We ran HSE06 ΔSCF on an O atom (bonded to 1 Ga at 1.86 Å and 3 Zn at 2.00 to 2.11 Å; 3.3 Å from the defect's centre; 4.2 Å into the amorphous InGaZn4O7 from the interface) at an O vacancy (charge +2; 1.0 Å into the amorphous InGaZn4O7 from the interface) in a stack of amorphous Al2O3 on amorphous InGaZn4O7 (remark: atoms' shifts narrowly missed their lab check; one small model of the interface; includes a wider rearrangement of the stack) and found that its core-level O 1s binding-energy shift (relative to the same atom without the defect) is 0.08 eV.

We ran HSE06 ΔSCF on r2SCAN+rVV10 geometries on a surface Ti atom (bonded to 5 O, and to Br of the adsorbate; 2.4 Å below the adsorbate-free surface's top heavy atom) beside reacted HBr (split into Br (on Ti) and H (on O)) on chlorinated rutile TiO2(110), with 2.6 terminal Cl and 2.6 bridging Cl per nm² (coverage 0.87 per nm²) (remark: its lab check passed, but had no case like this; its calibration, in a metal, may not carry over; other products may be lower; less sure, as electrons probably drifted into a level that the hole pulls down; less sure for a transition metal in a compound) and found that its core-level Ti 2p3/2 binding energy (from the vacuum level of the adsorbate-free surface, calibrated to one measured line) is 464.49 eV.